Formula; Symmetry; System; Method; Remark; Result
bixbyite In2O3; Ia-3; oxygen-hydrogen pair (O_i–H_i), M_tot = 1 μ_B at q = 0, M_tot = 0 μ_B at q = -1; HISS; "one charge is never the lowest (negative U); such values missed their lab check"; vertical photoionization energy (electron release from charge -1) 2.87 eV
Zn_2 cluster on low-cristobalite SiO2(101) with 4.9 single silanol groups per square nanometre; -; most stable horizontal arrangement; r2SCAN+rVV10; -; "shortest Zn-Zn distance within the cluster 2.82 Å; shortest distance to a surface H atom 2.60 Å; net Bader charge on the cluster 0.11 e; net Hirshfeld spin moment on the cluster 0.0 μB; adhesion energy against the free cluster frozen in this shape (positive if bound) 0.39 eV"
perovskite SrTiO3/LaScO3 (001) superlattice; -; 1:1 layering, zero stress, Pc, pc axes labelled a ≤ b; r2SCAN+rVV10; "not checked against measurements; the cell is polar, so this may be a frozen ferroelectric's response; omits the quantum motion that keeps real SrTiO3 non-polar"; ionic polarization from formal charges 18.4 μC/cm²
polar orthorhombic (Pca21) ZrO2 with Al on 6.25% of the cation sites and Ta on 6.25% of the cation sites; -; εxx = εyy = -2% referred to the polar phase's (001) plane, this phase's own lowest-energy orientation, one SQS realization, Zr28Al2Ta2O64; r2SCAN+rVV10; -; "effective coordination number of Al 5.8; mean bond length of Al 1.963 Å; effective coordination number of Zr 6.5; mean bond length of Zr 2.138 Å; effective coordination number of Ta 6.4; mean bond length of Ta 2.034 Å"
orthorhombic TiSi; Pnma; rearranged defect that replaces one Ti with B; RPBE; not checked against measurements; formation energy relative to that of interstitial B next to a vacancy of Ti -0.31 eV
gaseous silicon tetrachloride (SiCl4); -; Si atom (bonded to 4 Cl), isolated molecule; all-electron r2SCAN ΔSCF on r2SCAN+rVV10 geometries; -; core-level Si 2p3/2 binding-energy shift (relative to Si bonded to 4 H in gaseous SiH4) 2.87 eV
the reaction SiH2I2* → SiHI2* + H* on Si-terminated MnP-type RhSi(011) (axes b < a < c) precovered with 8.8 Cl per nm²; -; 1.58 nm² cell; rev-vdW-DF2; not checked against measurements; reaction energy (each species adsorbed separately) -0.91 eV
the reaction TaF5* → TaF4* + F* on Al-terminated Al3Ta(110) precovered with 7.2 CH3 per nm²; -; 1.4 nm² cell; harmonic transition-state theory on r2SCAN+rVV10//rev-vdW-DF2; "the same calculation in rev-vdW-DF2 missed its lab check on clean surfaces' barriers; the layer has a lower arrangement that the search missed; the saddle has no imaginary mode on a rigid slab; the layer rearranges into a lower form than its reference; any barrier to entering the layer is left out; may be too fast, as any rise to the separated fragments isn't counted"; log10 of the reaction probability per collision from the gas (300 °C, if the layer doesn't block it) 0.0
ligand-exchange pathway from CoCl2 + Zn(C2H5)2 to Co(C2H5)Cl + Zn(C2H5)Cl in the gas phase; -; -; collision-limit rate theory on CCSD(T)//ωB97X-D3(BJ); "not checked against measurements; no saddle was found, and the real rate may be far lower; the pair may be trapped as a complex"; "log10 of an upper bound on the rate constant in cm³ molecule⁻¹ s⁻¹ (100 °C, high-pressure limit) -9.8; log10 of an upper bound on the rate constant in cm³ molecule⁻¹ s⁻¹ (200 °C, high-pressure limit) -9.6; log10 of an upper bound on the rate constant in cm³ molecule⁻¹ s⁻¹ (300 °C, high-pressure limit) -9.6; log10 of an upper bound on the rate constant in cm³ molecule⁻¹ s⁻¹ (400 °C, high-pressure limit) -9.5"
zinc-blende GeSi; F-43m; Au on Si's site, ordered model, charge +1, no free-carrier scattering, 1e20 defects/cm³; PBEsol (partly with r2SCAN force constants) + T-matrix and Boltzmann transport; "the same calculation in r2SCAN missed its lab check on dopants that give free carriers; rough, as its electronic state depends on the k-points; the real, disordered material conducts heat much less well; the force constants are rough"; "reduction of the lattice thermal conductivity at 300 K 83 %; added thermal resistivity at 300 K 45 m K/kW"
gaseous SiHCl; -; name: chlorosilylene; binary-encounter-Bethe (BEB) theory on G0W0 levels//ωB97X-D3(BJ); not checked against measurements; "total electron-impact ionization cross section at 10 eV 0.0896 Å²; total electron-impact ionization cross section at 12 eV 0.523 Å²; total electron-impact ionization cross section at 15 eV 1.68 Å²; total electron-impact ionization cross section at 20 eV 3.65 Å²; total electron-impact ionization cross section at 30 eV 6.05 Å²; total electron-impact ionization cross section at 50 eV 7.55 Å²"
Y at the Σ9 symmetric tilt boundary with GB plane (221) and tilt axis [1-10] in bcc Mo; -; 0.89 nm² per solute atom; r2SCAN meta-GGA; this method missed its lab check; segregation energy from a substitutional site in bulk Mo (negative if bound) (most stable site) -2.62 eV